When Si on O's site in beta-Ga2O3 (C2/m) (threefold (two tetrahedral Ga neighbors) O site, neutral, Si relaxed off the site, 1e20 defects/cm³, averaged over directions) is calculated with r2SCAN + T-matrix and Boltzmann transport (remark: this method missed its lab check; probably a little high, from the phonon mesh), the lattice thermal conductivity suppression (1 − κL/κL,0) at 300 K is 22 % and the increase in thermal resistivity at 300 K is 15 m K/kW.
We ran PBEsol (partly with r2SCAN force constants) + T-matrix and Boltzmann transport on the point defect Cl_C in 4H-carborundum (4H phase, 1×10²⁰ cm⁻³ defects on C h sites, charge state -1, without free-carrier scattering, orientationally averaged) (remark: the same calculation in r2SCAN missed its lab check on dopants that give free carriers; the defect's scattering is probably a little low; from a small supercell, whose images affect the defect strongly) and found that its lattice thermal conductivity suppression (1 − κL/κL,0) at 300 K is 56 % and its increase in thermal resistivity at 300 K is 3.0 m K/kW.
We ran HSE06 (partly with r2SCAN force constants) + T-matrix and Boltzmann transport on the point defect H_As in zinc blende indium monoarsenide (charge state 0, off-center H resembling a vacancy-interstitial pair, defect density 1e20 cm⁻³) (remark: the same calculation in r2SCAN missed its lab check; from a small supercell, whose images affect the defect strongly) and found that its lattice thermal conductivity suppression (1 − κL/κL,0) at 300 K is 61 % and its increase in thermal resistivity at 300 K is 58 m K/kW.
We ran PBEsol (partly with r2SCAN force constants) + T-matrix and Boltzmann transport on the point defect W_Ge in rutile germanium oxide (No. 136) (defect charge +1, spin moment 1 μB, n_def = 1×10²⁰ cm⁻³, scattering by free carriers excluded, direction-averaged) (remark: the same calculation in r2SCAN missed its lab check on dopants that give free carriers; the defect's scattering is probably a little low; leaves out scattering by the defect's spin or reorientation) and found that its lattice thermal conductivity suppression (1 − κL/κL,0) at 300 K is 23 % and its increase in thermal resistivity at 300 K is 6.8 m K/kW.
When the point defect P_Zn in zinc blende ZnTe ([defect] = 1×10²⁰ cm⁻³, q = +1, ignoring scattering from mobile carriers) is calculated with HSE06 (partly with r2SCAN force constants) + T-matrix and Boltzmann transport (remark: the same calculation in r2SCAN missed its lab check on dopants that give free carriers; the defect's scattering is probably a little low; from a small supercell, whose images affect the defect strongly), the lattice thermal conductivity suppression (1 − κL/κL,0) at 300 K is 65 % and the increase in thermal resistivity at 300 K is 110 m K/kW.